According to r2SCAN+rVV10, initially bare Cu2O(111), after adsorbing 9.7 HCl per nm² (1.24 nm² cell) (remark: a rebuilt layer, which a real surface needn't reach; from a provisional projection) has a mean ICOHP per H–O bond, added H with 1 O neighbours of -8.94 eV and a mean BO(H–O) by ICOBI, added H bonded to 1 O of 0.72.